Simulation summary

B-Nb2O5 in C2/c, Se on O's site, on the 8f site with 2 Nb neighbours at a mean 1.94 Å
functional: r2SCAN with HSE06 band edges
remark: an unsure finite-size correction; a charge may not be stable
ZPL position for hole capture by a center of charge +5: 2.35 eV
Franck–Condon shift for hole capture at charge +5: 1.89 eV
mean energy of the phonons coupled to hole capture by a centre of charge +5: 41 meV
HR factor S, lower limit (h⁺ capture, charge state +5): 46.1
classical nonradiative hole-trapping barrier (defect charge +5 before capture): 0.03 eV

zinc-blende Ge0.5Si0.5 in F-43m, substitutional niobium on the silicon site (Nb_Si)
functional: DD-RSH-CAM
remark: a charge may not be stable
zero-phonon line for electron capture in charge state 0: 0.63 eV

cubic ordered Mg0.75Cd0.25Te in P-43m, interstitial chromium atom (Cr_i), chemically ordered alloy
functional: DD-RSH-CAM
remark: a lower state may be missing; this method missed its lab check on levels
zero-phonon line for electron capture in charge state +2: 2.49 eV
relaxation energy for electron capture in charge state +2: 0.31 eV
average vibrational quantum for electron capture by a centre of charge +2: 23 meV
S (Huang–Rhys, lower bound) for e⁻ capture at q = +2: 13.6
classical ΔE_b for nonradiative electron capture at charge +2: 3.86 eV
luminescence band maximum for radiative capture of an electron by the defect with charge +2: 2.18 eV

cubic scandium sesquioxide, interstitial tantalum atom (Ta_i)
functional: r2SCAN with HSE06 band edges
remark: a lower state may be missing; an unsure finite-size correction
zero-phonon line for electron capture in charge state +5: 3.16 eV
relaxation energy for electron capture in charge state +5: 0.96 eV
average vibrational quantum for electron capture by a centre of charge +5: 62 meV
S (Huang–Rhys, lower bound) for e⁻ capture at q = +5: 15.4
classical ΔE_b for nonradiative electron capture at charge +5: 1.27 eV
emission linewidth at room temperature for electron capture by the +5 charge state: 0.63 eV

orthorhombic ordered Mg0.5Zn0.5O in Pmc21, substitutional niobium on the zinc site (Nb_Zn), chemically ordered alloy
functional: DD-RSH-CAM
ZPL position for hole capture by a center of charge +2: 3.38 eV
Franck–Condon shift for hole capture at charge +2: 1.46 eV
mean energy of the phonons coupled to hole capture by a centre of charge +2: 78 meV
HR factor S, lower limit (h⁺ capture, charge state +2): 18.8
classical nonradiative hole-trapping barrier (defect charge +2 before capture): 0.63 eV
photoluminescence peak energy for radiative recombination of a valence-band hole with the defect in charge state +2: 1.92 eV

zinc-blende cadmium(II) telluride, substitutional tantalum on the cadmium site (Ta_Cd)
functional: DD-RSH-CAM
zero-phonon line for electron capture in charge state +2: 1.48 eV
relaxation energy for electron capture in charge state +2: 0.22 eV
average vibrational quantum for electron capture by a centre of charge +2: 17 meV
S (Huang–Rhys, lower bound) for e⁻ capture at q = +2: 12.7
classical ΔE_b for nonradiative electron capture at charge +2: 1.86 eV
luminescence band maximum for radiative capture of an electron by the defect with charge +2: 1.27 eV

Al2SbAs in P-4m2, Ca on Al's site, an ordered alloy
functional: DD-RSH-CAM
remark: not converged with the cell's size; a lower state may be missing; this method missed its lab check on levels
zero-phonon line for electron capture in charge state 0: 0.97 eV
relaxation energy for electron capture in charge state 0: 0.24 eV
average vibrational quantum for electron capture by a centre of charge 0: 30 meV
classical ΔE_b for nonradiative electron capture at charge 0: 0.56 eV
luminescence band maximum for radiative capture of an electron by the defect with charge 0: 0.73 eV
emission linewidth at room temperature for electron capture by the 0 charge state: 0.28 eV

tetragonal ordered In0.5Al0.5P in P-4m2, substitutional cerium on the aluminum site (Ce_Al)
functional: r2SCAN with HSE06 band edges
remark: not checked against measurements
zero-phonon line for electron capture in charge state +1: 1.91 eV
relaxation energy for electron capture in charge state +1: 0.24 eV
average vibrational quantum for electron capture by a centre of charge +1: 28 meV
classical ΔE_b for nonradiative electron capture at charge +1: 2.94 eV
emission linewidth at room temperature for electron capture by the +1 charge state: 0.27 eV

MgZn7Se8 in F-43m, interstitial Ti, an ordered alloy
functional: hybrid DFT (HSE06)
remark: a lower state may be missing; this method missed its lab check on levels
ZPL position for hole capture by a center of charge +1: 1.66 eV
Franck–Condon shift for hole capture at charge +1: 0.26 eV
mean energy of the phonons coupled to hole capture by a centre of charge +1: 27 meV
HR factor S, lower limit (h⁺ capture, charge state +1): 9.7
classical nonradiative hole-trapping barrier (defect charge +1 before capture): 1.89 eV
photoluminescence peak energy for radiative recombination of a valence-band hole with the defect in charge state +1: 1.40 eV